Computed values

Calculations on monoclinic CoGe (#12) (biaxially strained by -1.2% in the (001) plane) with PET-OMAD-S (machine-learned potential) yield a cell volume per atom of 12.6 A^3/atom. Calculations on orthorhombic HfS₉Sn₂Sr₃ (#65) with PET-OMat-S (machine-learned potential) yield a lowest q = 0 optical phonon frequency ν_opt (minus sign if imaginary) of -122.5 1/cm. With PBEsol, we obtain for monoclinic BiIn₂S₄Sb (#12) (remark: without LO-TO splitting) a highest optical phonon frequency at Γ of 218 1/cm. Calculations on trigonal Cl₃CuLi₂ (#164) with PBEsol (remark: doubtful: the cell is unstable against strain in DFT) yield an elastic modulus C11 of 68.09 GPa, an elastic modulus C12 of 35.58 GPa, an elastic modulus C13 of 30.25 GPa, an elastic modulus C33 of 72.23 GPa and an elastic modulus C44 of -0.69 GPa.